Calculated properties

[HSE06] Si on C's site near the interface of SiO2 on the polar faces of 4H-SiC (model 3), 3.0 Å into the 4H-SiC from interface 2, the C face, (000-1), of 4H-SiC against SiO2, at a site bonded to 4 Si (remark: one site in one model; shallow levels aren't counted): stable charge with the Fermi level at the VBM of 4H-SiC = 1 e, stable charge with the Fermi level at the CBM of 4H-SiC = 0.00 e